{"compound": "KZnSb (potassium zinc antimonide)", "space_group": "P63/mmc, No. 194", "system": "(11-20)-oriented surface, 9.0 Å film", "method": "HSE06 hybrid DFT", "E_vac − E_VBM [eV]": 4.27}